First-principles data

crystal  symmetry  method  remark  formation energy [eV per atom]
Nb₂KRbO₆  I4mm, tetragonal  MACE-MPA-0 (machine-learned potential)  -  -2.56
AlPtMoTi  Pmmm, orthorhombic  r2SCAN meta-GGA  -  -0.69
GaAlIn₂B₂P₆  P1, triclinic  optB88-vdW  doubtful: it includes the strain energy of another functional's geometry  -0.24
ZrSn5O3  P31m  GGA-PBEsol  -  -1.00
GaIn₅Sb₆  C222, orthorhombic  PET-MAD-S 1.6 (machine-learned potential)  -  -0.23
MoTiSSe₃  P3m1, trigonal  r2SCAN meta-GGA  doubtful: it includes the strain energy of another functional's geometry  -1.01
Zn₅HgS₆  C222, orthorhombic  r2SCAN meta-GGA  -  -0.86
AlGaIn₂Sb₂AsP  Cm, monoclinic  r2SCAN meta-GGA  -  -0.33
AlGaPSb  Pmc21  HSE06 hybrid DFT  -  -0.38
ZnCuLiMg  F-43m, cubic  HSE06 hybrid DFT  -  -0.07
Cd₅SSe₃Te  R3m, rhombohedral  r2SCAN meta-GGA  -  -0.60
CdSiPAs  I2₁2₁2₁, orthorhombic  mBEEF  -  -0.22
W₃NbCN₃  P-6m2, hexagonal  HSE06 hybrid DFT  doubtful: it includes the strain energy of another functional's geometry  -0.46
Ga₃AlPBi₃  Pmm2, orthorhombic  PET-MAD-S 1.6 (machine-learned potential)  -  -0.10
HfSH₂  Pmn2₁, orthorhombic  HSE06 hybrid DFT  -  -0.96
V4Mn5Os  Cmmm  PET-OMat-S (machine-learned potential)  -  -0.20
Li2HfZnIn2  I4mm  r2SCAN meta-GGA  -  -0.26
Al3BP4  P-4m2  r2SCAN meta-GGA  -  -0.49
ZnBe₃SeTe₃  Pm, monoclinic  GGA-PBEsol  -  -0.42
Bi₃Al₂In  Imm2, orthorhombic  r2SCAN+D3(BJ)  -  0.01
TiNbSiGe₃  C2, monoclinic  DFT-LDA  doubtful: it includes the strain energy of another functional's geometry  -0.50
VLiF₆  C2/m, monoclinic  PET-MAD-S 1.6 (machine-learned potential)  -  -3.06
GaInNAs  Pmn2₁, orthorhombic  r2SCAN meta-GGA  -  -0.23
Cs₂SF₄Cl₂  I4/m, tetragonal  HSE06 hybrid DFT  -  -1.74
Sn₂C₃Si₃  R3m, rhombohedral  DFT-LDA  doubtful: it includes the strain energy of another functional's geometry  1.17
NbAg₂LiSe₄  P-42m, tetragonal  vdW-DF3-opt1  -  -0.57
Li₂KP  Fm-3m, cubic  RPA@r2SCAN  doubtful: it includes the strain energy of another functional's geometry  -0.51
InPtCu₂  I4/mmm, tetragonal  SCAN  doubtful: it includes the strain energy of another functional's geometry  -0.23
InCu₅  R32, rhombohedral  PET-MAD-S 1.6 (machine-learned potential)  -  0.04
Cs3Cu3As2  R-3m  PBEsol+D3  -  -0.24
Co₄TiSc  F-43m, cubic  r2SCAN+rVV10  -  -0.14
YAgNiGe2  I-4m2  HSE06 hybrid DFT  doubtful: it includes the strain energy of another functional's geometry  -0.50